1. AgRhGeS4 (Imma), neutral Ge vacancy, 28-atom cell, from the pure elements: r2SCAN formation energy 4.2 eV